Computed values

RbKCu<sub>4</sub>Cl<sub>4</sub>I<sub>2</sub> (Pm, #6); PET-MAD-S 1.6 (machine-learned potential); VRH shear modulus G: 5.77 GPa; Young's modulus (Voigt–Reuss–Hill average): 15.43 GPa; ν (Hill average): 0.336; v<sub>L</sub> (polycrystal): 2.407 km/s; transverse elastic wave velocity in the polycrystal: 1.196 km/s; Debye temperature Θ<sub>D</sub> from the average sound velocity: 133.9 K
Cd<sub>3</sub>Hg<sub>3</sub>S<sub>4</sub>Te<sub>2</sub> (P3m1, #156); MACE-MPA-0 (machine-learned potential); VRH shear modulus G: 13.26 GPa; Young's modulus (Voigt–Reuss–Hill average): 35.91 GPa; C<sub>11</sub>: 57.90 GPa; C<sub>12</sub>: 33.93 GPa; C<sub>13</sub>: 29.49 GPa; C<sub>33</sub>: 67.93 GPa
Y<sub>4</sub>S<sub>3</sub>O<sub>4</sub> (Amm2, #38); SevenNet-l3i5 (machine-learned potential); VRH shear modulus G: 39.05 GPa; Young's modulus (Voigt–Reuss–Hill average): 102.2 GPa; ν (Hill average): 0.308; v<sub>L</sub> (polycrystal): 5.590 km/s; transverse elastic wave velocity in the polycrystal: 2.942 km/s; Debye temperature Θ<sub>D</sub> from the average sound velocity: 379.0 K
SrIr<sub>3</sub>Zn<sub>2</sub> (P6/mmm, #191); SevenNet-0 (machine-learned potential); VRH shear modulus G: 35.67 GPa; Young's modulus (Voigt–Reuss–Hill average): 98.85 GPa; C<sub>11</sub>: 180.9 GPa; C<sub>12</sub>: 112.3 GPa; C<sub>13</sub>: 113.4 GPa; C<sub>33</sub>: 281.0 GPa
Co<sub>4</sub>Pt<sub>5</sub>Cd (P4/mmm, #123); PET-OMat-S (machine-learned potential); VRH shear modulus G: 75.26 GPa; Young's modulus (Voigt–Reuss–Hill average): 197.3 GPa; C<sub>11</sub>: 325.0 GPa; C<sub>12</sub>: 73.77 GPa; C<sub>13</sub>: 133.3 GPa; C<sub>33</sub>: 234.2 GPa
CsRb<sub>2</sub>TcO<sub>4</sub> (I-4, #82); PET-OMat-S (machine-learned potential); VRH shear modulus G: 8.00 GPa; Young's modulus (Voigt–Reuss–Hill average): 21.84 GPa; C<sub>11</sub>: 55.69 GPa; C<sub>12</sub>: 19.90 GPa; C<sub>13</sub>: 20.90 GPa; C<sub>33</sub>: 25.83 GPa
CaVMnP<sub>2</sub> (I-4m2, #119); PET-OMat-S (machine-learned potential); VRH shear modulus G: 29.34 GPa; Young's modulus (Voigt–Reuss–Hill average): 74.56 GPa; C<sub>11</sub>: 95.87 GPa; C<sub>12</sub>: 45.03 GPa; C<sub>13</sub>: 45.21 GPa; C<sub>33</sub>: 52.90 GPa
Cr<sub>2</sub>Ni<sub>3</sub> (I4/mmm, #139); SevenNet-l3i5 (machine-learned potential); VRH shear modulus G: 82.16 GPa; Young's modulus (Voigt–Reuss–Hill average): 220.9 GPa; C<sub>11</sub>: 358.4 GPa; C<sub>12</sub>: 130.8 GPa; C<sub>13</sub>: 198.4 GPa; C<sub>33</sub>: 366.9 GPa
W<sub>2</sub>RuB<sub>2</sub> (P4/mbm, #127); SevenNet-0 (machine-learned potential); VRH shear modulus G: 63.64 GPa; Young's modulus (Voigt–Reuss–Hill average): 179.8 GPa; C<sub>11</sub>: 441.9 GPa; C<sub>12</sub>: 287.9 GPa; C<sub>13</sub>: 329.7 GPa; C<sub>33</sub>: 342.2 GPa
Co7Pb (I4/mmm); EAM (force field); VRH shear modulus G: 36.96 GPa; Young's modulus (Voigt–Reuss–Hill average): 102.5 GPa; C<sub>11</sub>: 198.5 GPa; C<sub>12</sub>: 115.9 GPa; C<sub>13</sub>: 140.5 GPa; C<sub>33</sub>: 162.1 GPa
Co<sub>3</sub>Pt<sub>2</sub>PdNi<sub>6</sub> (Pmm2, #25); SevenNet-l3i5 (machine-learned potential); VRH shear modulus G: 82.52 GPa; Young's modulus (Voigt–Reuss–Hill average): 219.0 GPa; ν (Hill average): 0.327; v<sub>L</sub> (polycrystal): 5.248 km/s; transverse elastic wave velocity in the polycrystal: 2.662 km/s; Debye temperature Θ<sub>D</sub> from the average sound velocity: 386.0 K
CrPt<sub>4</sub>AuP (P4/mmm, #123), at the lattice parameters of CrPt<sub>4</sub>CoP; PET-OMat-S (machine-learned potential); VRH shear modulus G: 80.26 GPa; Young's modulus (Voigt–Reuss–Hill average): 222.6 GPa; C<sub>11</sub>: 407.0 GPa; C<sub>12</sub>: 317.5 GPa; C<sub>13</sub>: 259.0 GPa; C<sub>33</sub>: 456.2 GPa